Simulation summary

Crystal; System; Theory; Remark; Core-level Hf 4f7/2 binding energy (from the vacuum level of the adsorbate-free surface, calibrated to one measured line) [eV]
hydroxylated monoclinic HfO2(-111), with 2.3 terminal OH and 2.3 bridging OH per nm²; "surface Hf atom (bonded to 7 O, and to Cl of the adsorbate; 2.0 Å below the adsorbate-free surface's top heavy atom) beside intact adsorbed Si2Cl6, coverage 0.76 per nm²"; r²SCAN ΔSCF on r²SCAN+rVV10 geometries; "its lab check passed, but had no case like this; partly dissociated, with a bond stretched by over 18%; its calibration, in a metal, may not carry over; at best metastable, as a reacted form is lower; less sure for a transition metal in a compound"; 21.58